First-principles data

We ran rVV10 on C16H6Cl2N4 in P21/c (at 1 GPa) (remark: doubtful: the cell may not be fully relaxed) and found that its calculated band gap is 1.26 eV.
We ran r2SCAN50 on chalcopyrite ZnSnAs2 in I-42d (+2.4% uniaxial strain along [110]) and found that its calculated band gap is 2.55 eV. Experimentally, unstrained ZnSnAs2 (chalcopyrite, I-42d) has a band gap of 0.73 eV (300 K).
When C$_{20}$H$_{8}$S$_{2}$ in P2$_{1}$/c, No. 14 (at 4 gigapascals) is calculated with HSE06+D3, the calculated band gap is 2.56 eV.
We ran r2SCAN meta-GGA on LaPdPtGe$_{2}$ in F222, No. 22 (chemically ordered, F222) and found that its calculated band gap is 0.00 eV.
When akimotoite (MgSiO$_{3}$) (-3% equibiaxial strain in (11-20)) is calculated with AM05, the calculated band gap is 6.59 eV. In experiments on unstrained MgSiO3 (enstatite, Pbca), the band gap is 8.8 eV (300 K, normal-incidence specular reflectance).
When C$_{16}$H$_{11}$ClO in P1, No. 1 is calculated with HSE06+D3, the calculated band gap is 3.18 eV.
When SrSnSe$_{2}$ in Pmc2$_{1}$, No. 26 is calculated with r2SCAN meta-GGA, the calculated band gap is 0.45 eV.
We ran DFT (PBEsol) on Mn$_{3}$Ir in I4/mmm, No. 139 (+2.4% (001) biaxial strain, out-of-plane dimension fixed) and found that its calculated band gap is 0.00 eV. In the lab, unstrained Mn3Ir (L12 (AuCu3 type), Pm-3m) shows a band gap of 0 eV (metallic, no gap).
When Cu2ZnCdGa2S6 in P1 (+2.4% biaxial strain in the (001) plane, other dimensions held) is calculated with DD-RSH-CAM, the calculated band gap is 2.07 eV.
We ran HSE06 hybrid DFT on In$_{4}$P$_{2}$BiSb in Pmm2, No. 25 (-1% uniaxial strain parallel to [100]) and found that its calculated band gap is 0.00 eV.
We ran r2SCAN0+SOC on NaAu$_{3}$ZrSe$_{2}$S$_{2}$ in Cmm2, No. 35 (lattice parameters set to NaAg$_{3}$ZrSe$_{2}$S$_{2}$ values) and found that its calculated band gap is 1.60 eV.
We ran MS2 on BaMgYTaO$_{6}$ in F-43m, No. 216 and found that its calculated band gap is 3.34 eV.